When SnWO$_5$ in I4mm (at a pressure of 9 GPa) is calculated with HSE06@PBE, the theoretical band gap is 3.84 eV.

We ran GGA-PBEsol on ordered Cd$_{0.5}$Zn$_{0.5}$Se in R3m (+3% equibiaxial strain in (0001)) and found that its volume is 26.1 Å³ per atom.

When tetragonal yttrium oxide chloride in P4/nmm is calculated with HSE06@PBE, the theoretical band gap is 6.71 eV.

We ran PBE+D3 on ordered Sn$_{0.5}$Si$_{0.5}$C in P6$_3$mc and found that its elastic constant C13 is 49.57 GPa, its elastic constant C33 is 392.4 GPa and its elastic constant C44 is 104.1 GPa.

When Ti$_2$AlGaO$_6$ in R3 is calculated with PET-OMat-S (machine-learned potential), the volume is 10.2 Å³ per atom.

We ran PBE+D3 on nitratine (NaNO3) in R-3c (-1.2% biaxial strain in the (0001) plane) and found that its theoretical band gap is 2.97 eV.

When LuSi$_2$TaO$_8$ in I$\bar{4}$m2 is calculated with r²SCAN+D3(BJ)-ATM, the theoretical band gap is 4.00 eV.

We ran PET-OMat-S (machine-learned potential) on Sr$_2$MoMnO$_6$ in P4/mmm (remark: without LO-TO splitting) and found that its top optical phonon is 650 cm⁻¹.

When Mg$_2$TiSiO$_6$ in R3 (-3% strain along [1$\bar{1}$00], no Poisson relaxation) is calculated with GGA-PBE, the mean electron mass is 2.32 electron masses.

We ran r²SCAN on B$_4$C$_2$Ge in R3m (at a pressure of 3 GPa) and found that its volume is 8.4 Å³ per atom.

We ran WC on Ta$_3$SnS$_6$ in P6$_3$/mcm (remark: doubtful: it includes the strain energy of another functional's geometry) and found that its energy of formation is -1.11 eV per atom.

We ran LDA on ordered TiS$_{0.5}$Se$_{1.5}$ in P3m1 (at the lattice parameters of Sn$_2$SSe$_3$) (remark: doubtful) and found that its density of states within about 0.2 eV of the Fermi level is 0.264 states/eV per atom.